First-principles data

Formula, Symmetry, System, Theory, Remark, Result, expt.
Ba₄BiP₃O₁₀, P1, -, DFT (PBEsol), -, compression modulus 56 GPa, -
YIn₂GaN₄, Pmm2, -, HSE06 hybrid DFT, -, formation energy from the elements -0.4 eV/atom, -
Zn₃Ga, I4/mmm, -, r2SCAN meta-GGA, -, cell volume per atom 15 Å³/atom, -
ScZrRuPt, F4̄3m, +1% biaxial strain parallel to (001), SOGGA, doubtful, energy relative to the unstrained structure -0.489 meV per atom, -
Ti₂InB₆, R3̄m, -, DFT-LDA, doubtful: it includes the strain energy of another functional's geometry, formation energy from the elements -0.4 eV/atom, -
Pt₃Tl, Pm3̄m, -, optPBE-vdW, -, cell volume per atom 17 Å³/atom, -
CO2, Pna21, -, AFQMC, -, atomization energy per atom 5.277 eV/atom, -
ZrVS₄, Cm, -, r2SCAN+D3(BJ), -, ρ_calc 3.815 g/cm³; mean nearest-neighbor separation 2.424 Å; unit-cell parameter a 11.96 Å; b lattice parameter 3.388 Å; cell parameter along the c axis 5.896 Å; cell angle beta (conventional cell) 99.96 degrees, -
Sn₂CdS₂Se, P3m1, -, HSE12, -, electron effective mass 0.25 mₑ, -
MgRuIrGa, F4̄3m, with the lattice vectors of MgRuIrSn, DFT-LDA, -, theoretical band gap 0.0 eV, -
CaCoRuGe2, I-4m2, -, r2SCAN meta-GGA, without LO-TO splitting, highest optical phonon frequency at Γ 309 cm^-1, -
Sn2TeSe4S2, C2, -, MS0, doubtful: it includes the strain energy of another functional's geometry, formation energy from the elements -0.2 eV/atom, -
Ag₅Al, P4/mmm, under uniaxial strain of -1.5% in the [100] direction, PET-OMAD-S (machine-learned potential), -, cell volume per atom 16 Å³/atom, -
Ca₃AgIn₂, P4/mmm, -, DFT (PBEsol), -, compression modulus 40 GPa, -
YVO₄ (yttrium vanadate), I4₁/amd, -1.5% biaxial strain parallel to (001), HSE06 hybrid DFT, -, theoretical band gap 4.5 eV, unstrained YVO4 (I41/amd): band gap 3.5 eV
Al4As3Bi, P-43m, on the lattice of Ga4As3Bi, r2SCAN meta-GGA, -, mean nearest-neighbor separation 2.511 Å; Al-site bond length averaged over the 4 nearest neighbours 2.531 Å, -
CuPt, P4/nmm, -, PET-OMat-S (machine-learned potential), without LO-TO splitting, highest optical phonon frequency at Γ 233 cm^-1, -
Rb₄AuBr₃, Cmmm, -, optB86b-vdW, doubtful: it includes the strain energy of another functional's geometry, formation energy from the elements -1.6 eV/atom, -
Rb2NaLi3H6, C2, -, r2SCAN+D3(BJ), -, static dielectric constant κ 9, -
ZnIn6SiN8, P-42m, -, r2SCAN meta-GGA, -, formation energy from the elements -0.2 eV/atom, -
ScInGaAl, Pmmm, -, TM, -, cell volume per atom 18 Å³/atom, -
TaCu, P6̄m2, -, HSE06 hybrid DFT, -, softest optical mode frequency at q = 0 (negative if unstable) 105.1 cm^-1, -
BaMnGa₂Ge, P4/mmm, +1.2% biaxial strain parallel to (100), HSE06 hybrid DFT, -, electronic density of states near the Fermi level (within about 0.2 eV) 0.305 states/eV per atom; energy relative to the unstrained structure 4.168 meV per atom; half-trace of the in-plane stress tensor (compression negative) 2.618 GPa, -
RbCoSe₂, I4̄m2, -, WC, doubtful, mean Fermi velocity ⟨vF⟩ 3.027 10⁵ m/s, -